Within DFT-HSE06, the (01-111) surface of β-As2Te3 (Te termination above As, from the bulk band edges) is found to have an electron affinity χ of 4.38 eV. Within DFT-r2SCAN, Mg4Ir7As6 [Im-3m, no. 229] is found to have a density of states at the Fermi level with spin-orbit coupling of 0.34 per eV per atom.